First-principles data

Formula, Case, Theory, Remark, Result
gas-phase reaction of Ta(N(CH3)2)5 with SiH2Cl2 to form Ta(N(CH3)2)4(SiHCl2) and HN(CH3)2, -, ωB97M-V//ωB97X-D3(BJ), not checked against measurements, enthalpy change at 298 K from the separated reactants to the singlet activated complex of step 1 of 2 69.3 kJ mol⁻¹
homogeneous gas reaction in which RuHF4 and BH3 swap ligands to yield RuH2F3 and BH2F, -, PBE0-D3(BJ)//ωB97X-D3(BJ) (ωB97X-V for some structures), not checked against measurements; a lower saddle may exist, "transition-state enthalpy (298 K, quartet, step 2 of 2) relative to infinitely separated reactants -34.6 kJ mol⁻¹"
the gas-phase silylation IrCl(CO)3 + SiHCl3 → Ir(SiCl3)(CO)3 + HCl, -, ωB97M-V//ωB97X-D3(BJ), not checked against measurements, enthalpy change at 298 K from the separated reactants to the singlet activated complex of step 1 of 2 37.9 kJ mol⁻¹
homogeneous gas reaction in which Co(CH2CHCH2)(CO)3 and TiCl4 swap ligands to yield CoCl(CO)3 and Ti(CH2CHCH2)Cl3, -, ωB97M-V//ωB97X-D3(BJ), not checked against measurements, "ΔHTS (T = 298 K, triplet, step 2/2, rel. to separated reactants) 22.2 kJ mol⁻¹"
gas-phase formation of Ir(SiCl3)(CO)3 and SiCl4 from IrCl(CO)3 and Si2Cl6 by silylation, -, PW6B95-D3(BJ)//ωB97X-D3(BJ), not checked against measurements, enthalpy change at 298 K from the separated reactants to the singlet activated complex of step 2 of 2 -13.6 kJ mol⁻¹
homogeneous gas reaction in which RhHCl2 and SiH4 swap ligands to yield RhH2Cl and SiH3Cl, -, CCSD(T)//ωB97X-D3(BJ), "not checked against measurements; DFT didn't confirm the whole path; the saddle lies below the separated products; a large T1 diagnostic; part of the path wasn't followed, so the barrier may be higher; its basis overbinds saddles with such heavy atoms, so the barrier is probably too low", singlet TS enthalpy at 298 K with respect to the isolated reactants -111.8 kJ mol⁻¹
oxidative addition IrCl3(g) + CH4(g) → IrH(CH3)Cl3(g), -, r2SCAN-D4//ωB97X-D3(BJ), "the same calculation in ωB97M-V missed its lab check on activation energies; part of the path wasn't followed, so the barrier may be higher; strong spin-orbit coupling is left out", "H(TS) − H(reactants) at 298 K, triplet path, reactants at infinite separation 9.6 kJ mol⁻¹"
the gas-phase ligand exchange Co(acac)2 + AlH(CH3)2 → CoH(acac) + Al(acac)(CH3)2, acac: acetylacetonate, PBE0-D3(BJ)//ωB97X-D3(BJ), not checked against measurements, "transition-state enthalpy (298 K, quartet, step 1 of 2) relative to infinitely separated reactants -80.7 kJ mol⁻¹"